{"compound": "ordered Cd₀.₄Zn₀.₆O", "space_group": "No. 160", "system": "under biaxial strain of -1.5% in the (101̄0) plane", "method": "CHGNet 0.3.0+D3(BJ) (machine-learned potential)", "average volume per atom [Å³ per atom]": 13.7}
{"compound": "WMoS₂Se₂", "space_group": "No. 156", "method": "PBE+D3(BJ)", "unit cell dimension a [Å]": 3.214, "c-axis lattice parameter [Å]": 12.44, "calculated density [g cm⁻³]": 7.489, "average nearest-neighbor distance ⟨dNN⟩ [Å]": 2.448}
{"compound": "Sn₂TiTaO₆", "space_group": "No. 25", "system": "under biaxial strain of +2% in the (001) plane", "method": "GGA-PBEsol", "D(E) averaged from about 0.2 eV below to about 0.2 eV above EF [states/eV per atom]": 0.349, "strain energy [meV atom⁻¹]": 9.441, "mean in-plane normal stress in the tension-positive convention [GPa]": 6.064}
{"compound": "CaIrO3-type Ga₂O₃", "space_group": "No. 63", "method": "GGA-PBEsol", "formation energy from the elements [eV per atom]": -1.71, "expt.": "Ga2O3 (C2/m): formation enthalpy -1089 kJ/mol (298.15 K)"}
{"compound": "Ga₆NP₃Sb₂", "space_group": "No. 156", "system": "keeping the In₆NP₃Sb₂ lattice", "method": "r²SCAN", "average nearest-neighbor distance ⟨dNN⟩ [Å]": 2.462, "Ga-site bond distance averaged over the first neighbor shell [Å]": 2.601}
{"compound": "W₂MoSi₆", "space_group": "No. 12", "system": "under biaxial strain of -1% in the (010) plane", "method": "GGA-PBEsol", "average volume per atom [Å³ per atom]": 13.1}
{"compound": "In₇P₄As₃", "space_group": "No. 8", "system": "under biaxial strain of +1.2% in the (001) plane", "method": "GGA-PBEsol", "strain energy [meV atom⁻¹]": 2.501, "mean in-plane normal stress in the tension-positive convention [GPa]": 1.425}
{"compound": "Sc₂InN₃", "space_group": "No. 12", "system": "C2/m ordered phase, 50% dissimilar pairs", "method": "PET-OMat-S+D3(BJ) (machine-learned potential)", "formation energy from the elements [eV per atom]": -1.35}